First-principles data

r²SCAN+rVV10 run on ZnIn4P4S (space group R3m), neutral S vacancy, S-rich finished: ΔEf = 2.98 eV